Computed values

At the DD-PBE0 level, the O-site F dopant in low-density a-InGaZnO₄ (5.24 g/cc) (O site with d(O–Ga) = 1.87 Å and d(O–In) = 2.11, 2.15 Å in the defect-free cell, ε_F at CBM, μ = ½E(F₂) and ½E(O₂)) (remark: a learned potential made the glass; not checked against measurements; one site in one model; it settled at another place or with other bonds) shows a formation energy (charge +1) of -0.08 eV.